DFT results

According to PBE0@PBE, ordered Ge0.375Si0.625 in Cmm2, No. 35 has a calculated band gap of 1.5 eV.